Computed values

When the (40-1) surface plane of NbSe5 (space group C2/m) is calculated with rev-vdW-DF2, the E_vac − EF is 4.8 eV.